* NaPS₂ (C2/c, #15): PET-MAD-S 1.6 (machine-learned potential) (remark: without LO-TO splitting) highest phonon wavenumber at q = 0 (without LO–TO splitting) 473 cm⁻¹
* IrRuMoO₆ (P3m1, #156), biaxially strained by +1% in the (0001) plane: hybrid DFT (HSE06) average volume per atom 9.6 A^3/atom